{"formula": "bare m-HfO2(-111) surface", "case": "surface Hf atom (bonded to 6 O, and to N of the adsorbate; 1.4 Å below the adsorbate-free surface's top heavy atom) beside intact adsorbed trisilylamine, surface coverage 0.76 nm⁻²", "xc": "PBEsol ΔSCF on r2SCAN+rVV10 geometries", "remark": "its lab check passed, but had no case like this; at best metastable, as a reacted form is lower; less sure for a transition metal in a compound", "Hf 4f7/2 core-level shift with respect to the substrate line [eV]": 0.00}